Calculated properties

thermal ALD of NiSi on Ni/Si-terminated NiSi(010) (axes b < a < c) from Ni(tmeda)Cl2, then SiH4, then H2, doses: 10 Pa for 2 s then 100 Pa for 10 s then 100 Pa for 10 s, with 5 s purges, tmeda: tetramethylethylenediamine / a mean-field microkinetic model on r2SCAN+rVV10//rev-vdW-DF2 (worse than guessing on published processes) (remark: this model missed its lab check; growth from the precursor alone may be false; the model has no sink for the precursor's carbon, so any that stays limits growth; some by-products' volatility is assumed; the precursor may be bound too weakly, as this method favours another spin; saturation is unsure, as dense layers rebuild the surface; self-limited growth, off the film's composition) / net Ni growth per cycle (100 °C): 2.0 atoms/nm² / net Si growth per cycle (100 °C): 4.0 atoms/nm² / net Ni growth per cycle (200 °C): 6.2 atoms/nm² / net Si growth per cycle (200 °C): 12 atoms/nm²